Computed values

## polar orthorhombic (Pca21) HfO2 with Pr on 6.25% of the cation sites and compensating vacancies on 1.56% of the O sites, stress-free, one quasi-random Hf30Pr2O63 cell, uniform polarization reversal through the tetragonal structure
DFT (LDA) results
remark: the same calculation in r2SCAN+rVV10 missed its lab check; the tetragonal structure is distorted; real films switch at far lower fields
intrinsic coercive field for forward switching, from the steepest slope of the energy path: 20.3 MV/cm
E$_{c}$,int from the path's maximum slope, backward direction: 15.5 MV/cm

## polar orthorhombic ZrO$_{2}$ with Ce substituting for 12.5% of the cations, (001) film at -2% biaxial strain, one quasi-random Zr28Ce4O64 cell, uniform polarization reversal with the polar and spacer layers swapping roles
DFT-PBEsol results
remark: the same calculation in r2SCAN+rVV10 missed its lab check; real films switch at far lower fields
intrinsic coercive field for forward switching, from the steepest slope of the energy path: 6.3 MV/cm
E$_{c}$,int from the path's maximum slope, backward direction: 6.0 MV/cm

## polar orthorhombic (Pca21) ZrO2 with Ga on 6.25% of the cation sites and compensating vacancies on 1.56% of the O sites, (111) film at 0% biaxial strain, one quasi-random Zr30Ga2O63 cell, uniform polarization reversal with the polar and spacer layers swapping roles
r2SCAN+rVV10 results
remark: this method missed its lab check; real films switch at far lower fields
intrinsic coercive field for forward switching, from the steepest slope of the energy path: 5.2 MV/cm
E$_{c}$,int from the path's maximum slope, backward direction: 3.1 MV/cm

## polar orthorhombic ZrO$_{2}$ (No. 29) with 3.12% of the anions replaced by N and 1.56% of the O sites vacant to balance charge, (001) film at -2% biaxial strain, Zr32O61N2 cell, uniform polarization reversal with oxygen crossing the cation planes, through Pbcm
DFT (LDA) results
remark: the same calculation in r2SCAN+rVV10 missed its lab check; real films switch at far lower fields
intrinsic coercive field for forward switching, from the steepest slope of the energy path: 18.5 MV/cm
E$_{c}$,int from the path's maximum slope, backward direction: 18.2 MV/cm

## polar orthorhombic (Pca21) Hf0.5Zr0.5O2 with Sr on 3.12% of the cation sites and compensating vacancies on 1.56% of the O sites, (001) film at -3% biaxial strain, one quasi-random Zr16Hf15SrO63 cell, uniform polarization reversal with the polar and spacer layers swapping roles
DFT-r2SCAN results
remark: the same calculation in r2SCAN+rVV10 missed its lab check; real films switch at far lower fields
intrinsic coercive field for forward switching, from the steepest slope of the energy path: 12.5 MV/cm
E$_{c}$,int from the path's maximum slope, backward direction: 10.3 MV/cm

## polar orthorhombic (Pca21) ZrO$_{2}$ with Y on 3.12% of the cation sites and H on 1.56% of the anion sites, stress-free, one quasi-random Zr31YO63H cell, uniform polarization reversal with the polar and spacer layers swapping roles
r2SCAN+rVV10 results
remark: this method missed its lab check; real films switch at far lower fields
intrinsic coercive field for forward switching, from the steepest slope of the energy path: 9.6 MV/cm
E$_{c}$,int from the path's maximum slope, backward direction: 9.4 MV/cm

## polar Pca2₁ Hf$_{0.5}$Zr$_{0.5}$O$_{2}$ with cation-site fractions of 6.25% Al and 6.25% Ta, (001) film at -2% biaxial strain, one quasi-random Hf14Zr14Al2Ta2O64 cell, uniform polarization reversal through the tetragonal structure
DFT-r2SCAN results
remark: the same calculation in r2SCAN+rVV10 missed its lab check; the tetragonal structure is distorted; real films switch at far lower fields
intrinsic coercive field for forward switching, from the steepest slope of the energy path: 15.2 MV/cm
E$_{c}$,int from the path's maximum slope, backward direction: 18.1 MV/cm

## Ca-Nb co-doped wurtzite GaN with 16.7% Ca and 8.33% Nb on the cation sites, stress-free, one quasi-random Ga36Ca8Nb4N48 cell, uniform polarization reversal through the layered hexagonal structure
r2SCAN+rVV10 results
remark: this method missed its lab check; real films switch at far lower fields
intrinsic coercive field for forward switching, from the steepest slope of the energy path: 32.9 MV/cm
E$_{c}$,int from the path's maximum slope, backward direction: 30.3 MV/cm

## wurtzite AlN with Li on 4.17% of the cation sites and Si on 8.33% of the cation sites, stress-free, one quasi-random Al42Si4Li2N48 cell, uniform polarization reversal through the layered hexagonal structure
DFT (LDA) results
remark: the same calculation in r2SCAN+rVV10 missed its lab check; real films switch at far lower fields
intrinsic coercive field for forward switching, from the steepest slope of the energy path: 27.9 MV/cm
E$_{c}$,int from the path's maximum slope, backward direction: 28.1 MV/cm

## polar orthorhombic (Pca21) Hf0.5Zr0.5O2 with N on 3.12% of the anion sites and compensating vacancies on 1.56% of the O sites, (111) film at -2% biaxial strain, one quasi-random Hf16Zr16O61N2 cell, uniform polarization reversal with oxygen crossing the cation planes, through Pbcm
DFT-PBEsol results
remark: the same calculation in r2SCAN+rVV10 missed its lab check; real films switch at far lower fields
intrinsic coercive field for forward switching, from the steepest slope of the energy path: 18.2 MV/cm
E$_{c}$,int from the path's maximum slope, backward direction: 18.3 MV/cm

## polar orthorhombic HfO$_{2}$ with Ce substituting for 12.5% of the cations, (001) film at 0% biaxial strain, one quasi-random Hf28Ce4O64 cell, uniform polarization reversal with the polar and spacer layers swapping roles
DFT (LDA) results
remark: the same calculation in r2SCAN+rVV10 missed its lab check; real films switch at far lower fields
intrinsic coercive field for forward switching, from the steepest slope of the energy path: 13.1 MV/cm
E$_{c}$,int from the path's maximum slope, backward direction: 11.8 MV/cm

## polar orthorhombic (Pca21) HfO$_{2}$ with Er on 6.25% of the cation sites and compensating vacancies on 1.56% of the O sites, (111) film at -2% biaxial strain, one quasi-random Hf30Er2O63 cell, uniform polarization reversal through the tetragonal structure
DFT (LDA) results
remark: the same calculation in r2SCAN+rVV10 missed its lab check; real films switch at far lower fields
intrinsic coercive field for forward switching, from the steepest slope of the energy path: 11.9 MV/cm
E$_{c}$,int from the path's maximum slope, backward direction: 10.4 MV/cm

## polar orthorhombic (Pca21) HfO$_{2}$ with Gd on 6.25% of the cation sites and F on 3.12% of the anion sites, stress-free, one quasi-random Hf30Gd2O62F2 cell, uniform polarization reversal with the polar and spacer layers swapping roles
DFT-PBEsol results
remark: the same calculation in r2SCAN+rVV10 missed its lab check; another path to the same state is lower; real films switch at far lower fields
intrinsic coercive field for forward switching, from the steepest slope of the energy path: 15.3 MV/cm
E$_{c}$,int from the path's maximum slope, backward direction: 11.1 MV/cm

## wz-AlN with a cation-site Y concentration of 33.3%, (0001) film at -3% biaxial strain, one quasi-random Al32Y16N48 cell, uniform polarization reversal through the layered hexagonal structure
DFT-PBEsol results
remark: the same calculation in r2SCAN+rVV10 missed its lab check; real films switch at far lower fields
intrinsic coercive field for forward switching, from the steepest slope of the energy path: 45.0 MV/cm
E$_{c}$,int from the path's maximum slope, backward direction: 45.4 MV/cm

## Ca-doped polar orthorhombic (Pca2_1) HfO$_{2}$ with Ca on 3.12% of cation sites, compensating vacancies on 1.56% and uncompensated vacancies on 3.12% of the O sites, stress-free, one quasi-random Hf31CaO61 cell, uniform polarization reversal with the polar and spacer layers swapping roles
DFT-PBEsol results
remark: the same calculation in r2SCAN+rVV10 missed its lab check; real films switch at far lower fields
intrinsic coercive field for forward switching, from the steepest slope of the energy path: 14.5 MV/cm
E$_{c}$,int from the path's maximum slope, backward direction: 9.1 MV/cm

## polar Pca2₁ HfO$_{2}$ with cation-site fractions of 3.12% Ca and 3.12% W, stress-free, one quasi-random Hf30CaWO64 cell, uniform polarization reversal through the tetragonal structure
DFT-PBEsol results
remark: the same calculation in r2SCAN+rVV10 missed its lab check; probably an upper bound; real films switch at far lower fields
intrinsic coercive field for forward switching, from the steepest slope of the energy path: 15.4 MV/cm
E$_{c}$,int from the path's maximum slope, backward direction: 13.1 MV/cm